{"formula": "α-sodium monouranate", "case": "(100)-oriented surface, 14.2 Å film", "xc": "PBEsol+U+D3(BJ)", "theoretical smallest direct gap [eV]": 2.701}
{"formula": "Mg2Sn2GeO8", "sg": "C2/m", "xc": "HSE06 hybrid DFT", "theoretical smallest direct gap [eV]": 4.302}